TiCoAgAl [P4mm, no. 99], -3.6% equibiaxial strain in (001), other strain components zero / MACE-MPA-0 (machine-learned potential) (remark: without LO-TO splitting) / highest Γ-point phonon frequency 340 1/cm
Zr2Sn3Al3 [P-4m2] / DFT-LDA / average volume per atom 19.6 Å³ per atom
In2AlN3 [I-4m2, no. 119] / HSE06@PBE / calculated band-gap energy 1.35 eV
NbMoN2 [P3m1] / PET-OMat-S (machine-learned potential) / average volume per atom 12.7 Å³ per atom
TaCrC2 [P4/mmm, no. 123] / optB86b-vdW / net magnetization 0.51 μB per atom
SnPI [Cm, no. 8] / PBE+D3 (remark: doubtful: it includes the strain energy of another functional's geometry) / formation enthalpy -0.12 eV/atom
Fe6Co5Ni [Cmmm, no. 65] / PET-OMat-S (machine-learned potential) / Voigt–Reuss–Hill shear modulus 58.69 GPa / polycrystalline Young's modulus (Hill) 158.0 GPa / Poisson's ratio (Hill) 0.346 / vL (polycrystal) 5.483 km s⁻¹ / isotropic aggregate VS 2.660 km s⁻¹ / elastic Debye temperature θD 394.4 K
TaVS2 [R-3m, no. 166] / SevenNet-l3i5 (machine-learned potential) (remark: doubtful: it relaxed to a cell whose proportions differ from the given one's by over 8%; without LO-TO splitting) / highest Γ-point phonon frequency 270 1/cm
Co4SiGe3 [R3, no. 146] / DFT (PBEsol) (remark: without LO-TO splitting) / highest Γ-point phonon frequency 394 1/cm
In2AlN2As [Pm, no. 6] / DFT (PBEsol) / average volume per atom 16.9 Å³ per atom
KInHf2O6 [P4/mmm] / DFT (PBEsol) / formation enthalpy -2.58 eV/atom
CsAg2In2As3 [P-4m2, no. 115], under biaxial strain of +1.5% in the (001) plane / SevenNet-0 (machine-learned potential) / lowest q = 0 optical phonon frequency ν_opt (minus sign if imaginary) 13.31 1/cm